Calculated properties

Task: estimate the HSE06 ΔSCF on r2SCAN+rVV10 geometries result for a Hf atom (in C9H17HfN2; bonded to 2 N and 5 C, and to 3 O of the surface) of the adsorbed product of the step HfCp(NMe2)3 → Hf(C5H5)(NMe2)2* + NMe2* on pristine monoclinic HfO₂(-111) (θ = 0.76 nm⁻²) (remark: its lab check passed, but had no case like this; the product may have lower forms; less sure for a transition metal in a compound).
Answer: Hf 4f7/2 binding energy shift relative to the substrate peak 0.07 eV

Task: estimate the PBEsol ΔSCF on r2SCAN+rVV10 geometries result for a Hf atom (in Cl2HHf; bonded to H and 2 Cl, and to 2 O of the surface) of the adsorbed product of the step O-HfCl3* + H2 → O-HfHCl2* + HCl (earlier: HfCl4 binds at O-H and loses Cl as HCl) on α-cristobalite SiO2(101) with 4.9 single silanols per nm² (coverage 0.61 per nm²) (remark: not checked against measurements; the product may have lower forms; less sure for a transition metal in a compound).
Answer: Hf 4f7/2 XPS peak shift in binding energy, referenced to Hf with 4 bonded Cl neighbours in HfCl₄ vapour -1.47 eV